DFT results

pristine Mo(110), surface Mo atom (bonded to 10 Mo, and to C of the adsorbate; 0.1 Å above the adsorbate-free surface's top heavy atom) beside the adsorbed product of the step OMe* → H2C=O* + H* (earlier: OMe is adsorbed alone), surface concentration Γ = 0.89 nm⁻² by r2SCAN+rVV10 (remark: the product may have lower forms) => shortest bond length Mo-Mo 2.66 Å, longest bond length Mo-Mo 3.18 Å, bond length Mo-C (to the adsorbate) 2.44 Å